DFT results

| formula | symmetry | case | method | remark | formation energy [eV per atom] | experimental value |
|---|---|---|---|---|---|---|
| FeNi₂O₄ | Fd3̄m, No. 227 | - | PBE+U | - | -1.3 | - |
| PdCd₂Al | Pm, No. 6 | - | MACE-MPA-0 (machine-learned potential) | - | -0.3 | - |
| NbTiSi₄ | Amm2, No. 38 | - | GGA-PBEsol | - | -0.6 | - |
| Sn4C9Si3 | P3m1 | - | MS2 | doubtful: it includes the strain energy of another functional's geometry | 0.9 | - |
| CdSc₂S₄ | Fd3̄m, No. 227 | - | GGA-PBEsol | - | -1.6 | - |
| IrAgCuAl₉ | P4mm, No. 99 | - | GGA-PBEsol | - | -0.2 | - |
| sodium hydrogen difluoride | R3̄m, No. 166 | - | GGA-PBEsol | - | -2.3 | formation enthalpy = -920.27 kJ/mol (298 K) |
| ZnSnS₂ | P4mm, No. 99 | - | SCAN | doubtful: it includes the strain energy of another functional's geometry | -0.3 | - |
| NbAg₇ | Im3̄m, No. 229 | - | GGA-PBE | - | 0.4 | - |
| Mg₃Co₅O₈ | Pm, No. 6 | - | GGA-PBEsol | not the ground state | -1.4 | - |
| ZrTi₇N₈ | P2/m, No. 10 | - | GGA-PBEsol | - | -1.9 | - |
| Ti₂CoNiSi₂ | P2₁/m, No. 11 | - | WC | doubtful: it includes the strain energy of another functional's geometry | -0.9 | - |
| InB₂N₂P | P3m1, No. 156 | - | SCAN | - | -0.2 | - |
| Hf₂SnSiO₈ | I4̄m2, No. 119 | - | DFT-LDA | - | -3.2 | - |
| Li₂SbAsO₆ | R3̄, No. 148 | ordered R3̄ structure with 100% unlike-atom pairs | GGA-PBEsol | - | -1.7 | - |
| bismuth manganite | C2/m, No. 12 | - | rev-vdW-DF2 | - | -1.5 | - |
| InGaAs₂ | P3m1, No. 156 | - | MACE-MPA-0+D3(BJ) (machine-learned potential) | - | -0.2 | - |
| TiMoCN | P3m1, No. 156 | - | GGA-PBEsol | - | -0.7 | - |
| TiCoCu₂Al₂ | Amm2, No. 38 | - | PET-OMat-S (machine-learned potential) | - | -0.3 | - |
| HfTa₂Nb₂C₅ | P1̄, No. 2 | ordered P1̄ structure | r²SCAN+SOC | doubtful: it includes the strain energy of another functional's geometry | -0.8 | - |
| Hf₂WTiO₈ | C2/m, No. 12 | - | DFT-LDA | doubtful: it includes the strain energy of another functional's geometry | -3.2 | - |
| Au₂ZnSnSe₄ | Ama2, No. 40 | - | DFT-LDA | doubtful: it includes the strain energy of another functional's geometry | 0.0 | - |
| Mg3CdZn2O6 | P3m1 | - | GGA-PBEsol | - | -2.0 | - |
| Sn₄S₅Se₂Te | Cm, No. 8 | - | GGA-PBEsol | - | -0.3 | - |